When intermetallic Ti5Ta4Pt [P4/mmm, no. 123] is calculated with MACE-MPA-0 (machine-learned potential), the ΔEf is -0.15 eV per atom.

When Lu3ZrAs4 (lutetium zirconium arsenide) [Cmmm, no. 65] is calculated with PBEsol, the ΔEf is -1.40 eV per atom.

We ran PBEsol on Hf8Zn [I4/mmm] and found that its ΔEf is 0.00 eV per atom.

Measurements on Pb2O3 (P21/c) find a formation enthalpy of -491.7 kJ/mol, or -1.019 eV/atom (298 K). When Pb2O3 [P21/c] is calculated with HSE06, the ΔEf is -0.93 eV per atom.

When intermetallic LiPt4Ni2Pd2 [Imm2, no. 44] is calculated with PET-OMat-S (machine-learned potential), the ΔEf is -0.14 eV per atom.

We ran optB88-vdW on intermetallic AuBi [P6_3/mmc, no. 194] and found that its ΔEf is 0.00 eV per atom.

We ran PBEsol on ScPb2NbO6 (scandium lead niobium oxide) [Amm2, no. 38] and found that its ΔEf is -2.39 eV per atom.

When Zn2AlPN4 [I-4] is calculated with MACE-MPA-0 (machine-learned potential), the ΔEf is -0.70 eV per atom.

When ZrTaSnS6 (zirconium tantalum tin sulfide) [Cm, no. 8] is calculated with TM (remark: doubtful: it includes the strain energy of another functional's geometry), the ΔEf is -1.07 eV per atom.

We ran PET-OMat-S (machine-learned potential) on intermetallic Ir4ZnGa3 [R-3m, no. 166] and found that its ΔEf is -0.38 eV per atom.

When MgZrIn [P4/nmm] is calculated with r²SCAN, the ΔEf is -0.17 eV per atom.

We ran r²SCAN on UCuGa [P-62m] and found that its ΔEf is -0.16 eV per atom.

When intermetallic Mo5Ir [Amm2, no. 38] is calculated with PBEsol, the ΔEf is 0.18 eV per atom.

When La4SiSbSe2 [Imma, no. 74] is calculated with r²SCAN, the ΔEf is -1.74 eV per atom.

When TbPdC2 (terbium palladium carbide) [Amm2, no. 38] is calculated with PBEsol, the ΔEf is -0.23 eV per atom.

We ran MACE-MPA-0 (machine-learned potential) on Au2B2S2TeSe [C2, no. 5] and found that its ΔEf is 0.00 eV per atom.

When Zr2MnFeIr2Al2 [P-4m2, no. 115] is calculated with rVV10, the ΔEf is -0.61 eV per atom.

We ran PBEsol on Li8Se3SO16 [P2, no. 3] and found that its ΔEf is -1.55 eV per atom.

We ran PET-OMat-S (machine-learned potential) on Hf5Al2N3 (hafnium aluminum nitride) [R-3m, no. 166] and found that its ΔEf is -1.25 eV per atom.

We ran WC on SrNiF4 (strontium nickel fluoride) [Cmcm, no. 63] (remark: doubtful: it includes the strain energy of another functional's geometry) and found that its ΔEf is -2.83 eV per atom.

When Sn2HfS4Se2 [C2/m] is calculated with rVV10, the ΔEf is -0.74 eV per atom.

We ran PBEsol on intermetallic TaIr [Pm-3m, no. 221] and found that its ΔEf is -0.25 eV per atom.

When Cs3RbS2 (cesium rubidium sulfide) [P-4m2, no. 115] is calculated with PBEsol, the ΔEf is -1.07 eV per atom.

We ran r²SCAN on intermetallic YCo2In [P6_3/mmc, no. 194] and found that its ΔEf is -0.10 eV per atom.

When SnMo2Se8 (tin molybdenum selenide) [P-3m1, no. 164] is calculated with OFR2 (remark: doubtful: it includes the strain energy of another functional's geometry), the ΔEf is 0.00 eV per atom.

When LiTePSe [R3m, no. 160] is calculated with PET-MAD-S 1.6 (machine-learned potential), the ΔEf is -0.25 eV per atom.

When Pb2ZrTiO6 (lead zirconium titanium oxide) [Fm-3m, no. 225] is calculated with PBEsol, the ΔEf is -2.47 eV per atom.

We ran MACE-MPA-0 (machine-learned potential) on CaYCo2Si (calcium yttrium cobalt silicide) [Imm2, no. 44] (remark: doubtful: it relaxed to a cell whose proportions differ from the given one's by over 8%) and found that its ΔEf is -0.35 eV per atom.

When Nb4VB6 (niobium vanadium boride) [Cmmm, no. 65] is calculated with rev-vdW-DF2 (remark: doubtful: it includes the strain energy of another functional's geometry), the ΔEf is -0.74 eV per atom.

We ran MACE-MPA-0+D3(BJ) (machine-learned potential) on Ga3AlN3P [Imm2] (Cm order with 42% unlike pairs) and found that its ΔEf is -0.53 eV per atom.

We ran WC on CaZnGe2O6 [R-3, no. 148] and found that its ΔEf is -2.01 eV per atom.

When Cs2KRbTe6 (cesium potassium rubidium telluride) [Cm, no. 8] is calculated with HSE06, the ΔEf is -0.83 eV per atom.